When Cs2Ge2Se5 (C2/c, monoclinic) is calculated with r2SCAN + SOC, the energy separation of the spin-split valence bands is 0.00 meV, the spin-splitting coefficient αVB is 0.00 eV Å, the conduction-band spin splitting is 0.00 meV and the spin-splitting parameter α of the conduction band is 0.00 eV Å.

When KBaTaS4 (P2_1/m, monoclinic) is calculated with r2SCAN+rVV10, the formation enthalpy is -1.70 eV/atom.

We ran DFT-r2SCAN on Ce3PuN6 (P-1, triclinic) and found that its hole effective mass mh* at 2° from [010] is 2.9 m_0, its m*h (6° off [101]) is 17 m_0 and its m*h (4° off [10−1]) is 31 m_0.

When the 99Ru Mössbauer spectrum of La5RuSi2 (Pbam, orthorhombic) is calculated with DFT-r2SCAN, the δIS (Ru, rel. to Ru metal) is 0.30 mm/s, the signed quadrupole coupling constant (QCC) of Ru is 1.02 mm/s, the zz component of the Ru electric-field-gradient tensor in its principal axis system is 13.1 ×10²¹ V/m² and the asymmetry parameter of the electric field gradient at Ru is 0.71.